First-principles data

NaCaAsO$_{4}$ (space group Cmcm), (010)-oriented surface by HSE06, as a correction to r2SCAN+rVV10 → ionisation energy by HSE06 8.28 eV